Simulation summary

| Formula | Space group | System | Method | Result |
|---|---|---|---|---|
| wurtzite-stannite ZnCu₂SiS₄ | - | under uniaxial strain of +2.25% in the [001] direction | AM05 | energy relative to the unstrained cell 3.918 meV/atom; uniaxial stress, positive in tension 3.111 GPa |
| zinc-blende MgTe | - | under biaxial strain of -3% in the (111) plane, other dimensions fixed | DFT (PBEsol) | energy relative to the unstrained cell 16.58 meV/atom; mean in-plane stress, positive in tension -2.810 GPa |
| BeNa₂GeSe₃S | P1, no. 1 | biaxially strained by -0.75% in the (001) plane | DD-RSH-CAM | computed smallest direct gap 3.857 eV |
| NbAl₂KO₆ | C2/m, no. 12 | - | DD-RSH-CAM | computed band gap 6.66 eV |